monolayer GeSe on Ni(111) by r2SCAN+rVV10 with HSE06 band edges (remark: the sheet didn't stay whole; this method failed a lab check: a barrier's change between two contacts, against spectra) → Φ_Bn 0.914 eV, Φ_Bp 0.956 eV
CuAl2(211) contact on SrIn2O4(100) by r2SCAN+rVV10 with HSE06 band edges (remark: this method failed a lab check: a barrier's change between two metals on one substrate) → Φ_Bn 0.09 eV, Φ_Bp 3.40 eV
ScGe on CdS(000-1) by r2SCAN with HSE06 band edges (remark: this method failed its lab check) → Φ_Bn 0.47 eV, Φ_Bp 1.69 eV
Pnma PtSi(100) on Imma SiB3(110) by r2SCAN+rVV10 with HSE06 band edges (remark: this method failed a lab check: a barrier's change between two metals on one substrate) → Φ_Bn 0.95 eV, Φ_Bp 1.24 eV
Cu(001) on a PbWO4(001) substrate by r2SCAN+rVV10 with HSE06 band edges → Φ_Bn 1.48 eV
RuB2/GaAs(001) contact by r2SCAN with HSE06 band edges (remark: this method failed its lab check) → Φ_Bn 0.45 eV, Φ_Bp 0.78 eV
AuSn(10-10) contact on AgInS2(110) by r2SCAN+rVV10 with HSE06 band edges (remark: this method failed a lab check: a barrier's change between two metals on one substrate) → Φ_Bn 0.20 eV, Φ_Bp 1.26 eV
WSi2/Si(110) contact, with interfacial Er by r2SCAN with HSE06 band edges (remark: this method failed its lab check; 4f levels left out) → Φ_Bn 0.55 eV, Φ_Bp 0.57 eV